Simulation summary

## Zn11Ca [I41/amd], mercury substituting for zinc (site 3 of 3), 1 in 22
DFT (r2SCAN) results
length of lattice vector a: 10.59 Å
c-axis length: 6.788 Å
doped-site bond distance d_avg, averaged over the 10 nearest neighbours: 2.806 Å
volume change per atom: 2.377 %

## Cu2SrO2 [I41/amd], nitrogen substituting for oxygen, 25% N
DFT (r2SCAN) results
length of lattice vector a: 5.478 Å
c-axis length: 9.891 Å
doped-site bond distance d_avg, averaged over the 2 nearest neighbours: 1.799 Å
volume change per atom: 1.264 %

## InCoLa2 [Cmcm]
DFT (r2SCAN) results
length of lattice vector a: 3.865 Å
b: 15.68 Å
c-axis length: 7.185 Å
mass per unit volume: 6.889 g/cm^3
mean distance to the closest neighbouring atom: 2.667 Å
average bond length from La to its 2 closest atoms: 2.664 Å

## InGa7P6Sb2 [Pm], Sn substituting for Sb (next to 3 Ga and 1 In), 1 in 4
DFT (r2SCAN) results
length of lattice vector a: 8.012 Å
b: 3.969 Å
c-axis length: 12.14 Å
doped-site bond distance d_avg, averaged over the 4 nearest neighbours: 2.616 Å
volume change per atom: -0.136 %

## In8P3As5 [R3m]
DFT (r2SCAN) results
length of lattice vector a: 4.265 Å
c-axis length: 83.63 Å

## Pb3InZr5 [P63/mcm], sodium substituting for zirconium (7-fold site), 1 in 20
DFT (r2SCAN) results
length of lattice vector a: 8.901 Å
c-axis length: 6.035 Å
doped-site bond distance d_avg, averaged over the 7 nearest neighbours: 3.032 Å
volume change per atom: 0.460 %

## PtNiO3 [R-3]
DFT (r2SCAN) results
remark: not the ground state
length of lattice vector a: 5.152 Å
c-axis length: 13.70 Å

## BaLa2SnO6 [P21/c]
hybrid DFT (HSE06) results
length of lattice vector a: 5.837 Å
b: 6.332 Å
c-axis length: 10.51 Å